Calculated properties

When a (001)-oriented surface of hafnium oxide (HfO₂) [Pbca] (15.3 Å thin film) is calculated with HSE06@PBE, the ionisation energy is 8.42 eV.